Computed values

Formula  Space group  Case  Method  Remark  Result  measured
RuAs  P63mc  -  r2SCAN meta-GGA  -  volumetric mass density 7.253 g cm⁻³; nearest-neighbor distance averaged over all atoms 2.351 Å; lattice constant a 3.817 Å; cell parameter along the c axis 6.388 Å; shortest Ru nearest-neighbor distance 2.351 Å  -
ZrNb2PdSi4  Pm  -  DFT (PBEsol)  -  volumetric mass density 6.659 g cm⁻³; nearest-neighbor distance averaged over all atoms 2.510 Å; lattice constant a 5.154 Å; unit-cell edge length b 3.735 Å; cell parameter along the c axis 6.447 Å; lattice parameter β (conventional cell) 95.05 degrees  -
FeNiSi2O6  R-3  -  DFT (PBE)  -  volumetric mass density 4.073 g cm⁻³; nearest-neighbor distance averaged over all atoms 1.704 Å; lattice constant a 5.045 Å; cell parameter along the c axis 14.80 Å; average nearest-neighbor distance at the 3-coordinate Si site 1.600 Å  -
Sr2RuSnO6  Fm-3m  -  DFT (PBEsol)  -  volumetric mass density 6.397 g cm⁻³; nearest-neighbor distance averaged over all atoms 2.147 Å; lattice constant a 7.989 Å; average nearest-neighbor distance at the 6-coordinate Ru site 1.970 Å  -
SnZr2CGe2  P3m1  -  rev-vdW-DF2  -  volumetric mass density 5.833 g cm⁻³; nearest-neighbor distance averaged over all atoms 2.444 Å; lattice constant a 3.302 Å; cell parameter along the c axis 13.82 Å; average distance from the Zr site to its first coordination shell 2.540 Å  -
CdMgS2  P3m1  -  DFT (PBE)  -  volumetric mass density 3.391 g cm⁻³; nearest-neighbor distance averaged over all atoms 2.495 Å; lattice constant a 4.124 Å; cell parameter along the c axis 6.677 Å; average nearest-neighbor distance at the 4-coordinate S site 2.520 Å  -
BaCdPb2  Amm2  -  DFT (PBEsol)  -  volumetric mass density 7.802 g cm⁻³; nearest-neighbor distance averaged over all atoms 3.204 Å; lattice constant a 4.632 Å; unit-cell edge length b 4.651 Å; cell parameter along the c axis 13.12 Å; average distance from the Pb site to its first coordination shell 3.277 Å  -
Au4PbSiP4  Amm2  -  DFT (PBE)  -  volumetric mass density 9.162 g cm⁻³; nearest-neighbor distance averaged over all atoms 2.367 Å; lattice constant a 11.03 Å; unit-cell edge length b 3.257 Å; cell parameter along the c axis 11.57 Å; average distance from the Si site to its first coordination shell 2.499 Å  -
Cu2InAlS4  I-4  -  DFT (PBEsol)  -  volumetric mass density 4.275 g cm⁻³; nearest-neighbor distance averaged over all atoms 2.299 Å; lattice constant a 5.360 Å; cell parameter along the c axis 10.74 Å; average nearest-neighbor distance at the 4-coordinate S site 2.325 Å  -
ScCu2AlO4  P2/m  -  DFT (PBE)  -  volumetric mass density 4.679 g cm⁻³; nearest-neighbor distance averaged over all atoms 1.897 Å; lattice constant a 5.349 Å; unit-cell edge length b 3.065 Å; cell parameter along the c axis 5.975 Å; lattice parameter β (conventional cell) 107.7 degrees  -
Au2Pb  Fd-3m  +1.6% biaxial strain in the (001) plane  r2SCAN meta-GGA  doubtful: the k-mesh, or the interpolation on it, may be too coarse  volumetric mass density 15.14 g cm⁻³; out-of-plane strain ε_⊥ for the (001) orientation -1.905 %  -
Al2B2N3Sb  P3m1  -  PBE+D3(BJ)  -  volumetric mass density 3.520 g cm⁻³; nearest-neighbor distance averaged over all atoms 1.859 Å; lattice constant a 2.902 Å; cell parameter along the c axis 30.95 Å; average nearest-neighbor distance at the 3-coordinate Sb site 2.682 Å  -
Na3As-type Na3Sb  -  -  DFT (PBEsol)  -  volumetric mass density 2.746 g cm⁻³; nearest-neighbor distance averaged over all atoms 3.104 Å; lattice constant a 5.311 Å; cell parameter along the c axis 9.445 Å; average nearest-neighbor distance at the 11-coordinate Sb site 3.289 Å  density = 2.67 g/cm³ (hexagonal, calculated from crystal structure), a = 5.366, c = 9.515 Å (hexagonal)
In2ScAl2N5  R3m  -  DFT (PBEsol)  -  volumetric mass density 5.021 g cm⁻³; nearest-neighbor distance averaged over all atoms 1.983 Å; lattice constant a 3.325 Å; cell parameter along the c axis 41.29 Å; average nearest-neighbor distance at the 4-coordinate Sc site 2.064 Å  -
In4S3Te3  C2/m  -  r2SCAN+rVV10  -  volumetric mass density 5.598 g cm⁻³; nearest-neighbor distance averaged over all atoms 2.667 Å; lattice constant a 19.98 Å; unit-cell edge length b 3.965 Å; cell parameter along the c axis 7.063 Å; lattice parameter β (conventional cell) 95.95 degrees  -
RhCu  Cm  -  DFT (PBE)  -  volumetric mass density 10.45 g cm⁻³; nearest-neighbor distance averaged over all atoms 2.622 Å; lattice constant a 8.633 Å; unit-cell edge length b 5.328 Å; cell parameter along the c axis 6.243 Å; lattice parameter β (conventional cell) 132.5 degrees  -